ruthenium [#194], ordered substitutional alloy with Pt occupying 1/16 of the Ru sites, neutral Ru15Pt cell of symmetry P-6m2, in tension along [0001], other stresses relaxed
functional: r²SCAN
separation of the neighboring ruthenium atoms pulled apart most under tensile loading to 0% strain: 2.642 Å
separation of the neighboring ruthenium atoms pulled apart most under tensile loading to 1% strain: 2.656 Å
separation of the neighboring ruthenium atoms pulled apart most under tensile loading to 2.5% strain: 2.677 Å
separation of the neighboring ruthenium atoms pulled apart most under tensile loading to 5% strain: 2.713 Å
separation of the neighboring ruthenium atoms pulled apart most under tensile loading to 7.5% strain: 2.753 Å
separation of the neighboring ruthenium atoms pulled apart most under tensile loading to 8.8% strain: 2.805 Å